Simulation summary

compound	case	functional	remark	result
In-Ga-Zn oxide (amorphous, 1:3:2 metal atomic ratio)	Zn atom (bonded to 4 O; to 5 O without the defect; 2.63 Å from the defect) at an O vacancy holding one H (charge +1; as H on metal; the missing O was bonded to 2 In, 1 Ga and 1 Zn; nearest metals Ga at 1.7 Å, In at 2.1 Å, In at 2.6 Å, Zn at 2.6 Å and Ga at 3.7 Å)	LAK on r2SCAN geometries	such values missed their lab check; a learned potential made the glass	quadrupole coupling C_Q of ⁶⁷Zn 26.4 MHz
β-Si3N4(0001) surface with 6.0 NH2 groups and 6.0 NH groups per nm²	etch step (*N)2(*NH)SiF + H2O(g) → (*N)2SiF(OH)···*NH2 (H2O adding across the Si-N back bond (to *NH); biaxially strained by -2%), 1.44 nm² cell	HSE06-D3(BJ)//r2SCAN+rVV10	not checked against measurements	adsorption energy before reaction (negative if bound) -0.42 eV; reaction energy (from the separated reactants to the product) 0.72 eV
a-SiOCN (11 at.% H, Si40O40N18C10H14 supercell)	one CO2 molecule, at one cell's bottleneck, in a ring of 11 Si, 1 C, 3 N and 7 O atoms, centred 2.17 Å from the nearest atom of the undisturbed glass, closest contact C to H 2.32 Å, at the transition state	r2SCAN+rVV10	the glass is a bond-switching model; for the intact gas, which may also react with the glass	Bader charge of the molecule -0.03 e; longest bond length in the molecule 1.170 Å; largest displacement of an atom of the glass 0.15 Å; strain energy of the glass 0.06 eV
aqueous half-reaction [CoF3(H2O)3] + e⁻ ⇌ [CoF3(H2O)3]⁻	-	r2SCAN-D4/SMD//B3LYP-D4 with 12 explicit outer waters	the method's mean absolute error on like measurements is 0.30 V	standard reduction potential vs SHE 1.01 V
CH2NCH2_ad → CH2NCH_ad + H_ad on δ-Ni2Si (100) (Ni-terminated, axes b < a < c)	-	harmonic transition-state theory on r2SCAN+rVV10//rev-vdW-DF2	the same calculation in rev-vdW-DF2 missed its lab check on barriers	log10 of the forward rate constant in s⁻¹ (200 °C) 6.1; log10 of the forward rate constant in s⁻¹ (300 °C) 7.4; log10 of the forward rate constant in s⁻¹ (400 °C) 8.3; log10 of the backward rate constant in s⁻¹ (300 °C, per site at unit coverages) 9.0
technetium–platinum neutral-atom pair in isolation	lowest electronic state found, relative to the separate atoms	scalar-relativistic PBE0	not checked against measurements; lacks spin-orbit coupling, which matters here	interaction energy (1.8 Å apart) 1.395 eV; interaction energy (2 Å apart) -2.426 eV; interaction energy (2.2 Å apart) -3.572 eV
Si₂Ge≡Si• defect at a HfO2/SiO2 dielectric on Si0.5Ge0.5(001) pseudomorphic to Si	0.6 Å into the Si0.5Ge0.5 from interface 4, the lower (001) face of Si0.5Ge0.5 against SiO2, total charge 0, reaction: Si• + H2 → Si-H + H	r2SCAN+rVV10	one path at one site in one model; the released atom ends up bonded, not free; the same calculation in HSE06 missed its lab check	energy of the initial state relative to the neutral dangling bond alone and H2 in the gas 0.18 eV; energy of the transition state relative to the neutral dangling bond alone and H2 in the gas 1.17 eV; reaction energy from separated reactants to separated products 1.31 eV
monoclinic HfO2	Sc–H complex (Sc_Hf–H_i), net spin 1 μB at charge -1 and 0 μB at charge -2	HSE06 hybrid DFT	one charge is never the lowest (negative U); the pair isn't bound at some charges; one vibration describes it poorly; from an extrapolated curve; such values missed their lab check	Huang Rhys factor (charge -2, from the geometry of charge -1) 60
gas-phase reaction Hf(NMe2)3(NiPr2) → Hf(NHiPr)(NMe2)3 + propene	-	r2SCAN-D4//PBE0-D3(BJ)	not checked against measurements	activation enthalpy at 298 K (one step) 270.2 kJ/mol
α-cristobalite SiO2(101) slab with single (Q3) silanols at a coverage of 4.9 nm⁻²	O atom (in Cl3HfMgO; bonded to Hf and Mg) of the adsorbed product of the step Mg-O-H* + HfCl4 → Mg-O-HfCl3* + HCl (earlier: MgCp2 binds at O-H and loses Cp as CpH, then H2O replaces the grafted group's Cp with OH, releasing CpH), coverage 0.61 per nm²	PBEsol ΔSCF on r2SCAN+rVV10 geometries	its lab check passed, but had no case like this; the product may have lower forms	core-level O 1s binding energy (from the vacuum level of the adsorbate-free surface, calibrated to one measured line) 536.06 eV; core-level O 1s binding-energy shift (relative to the substrate's own line) -1.89 eV
the gas-phase dissociative electron attachment e⁻ + Ni(NMe2)2 → Ni(NMe2) + NMe2⁻	-	r2SCAN-D4//ωB97X-D3(BJ)	not checked against measurements; a ground state's spin is unsure	thermochemical threshold energy at 0 K 2.52 eV
SiBr3* → SiBr2* + Br* on Mo(111)	-	RPBE//rev-vdW-DF2	-	activation barrier from the adsorbed reactant 0.12 eV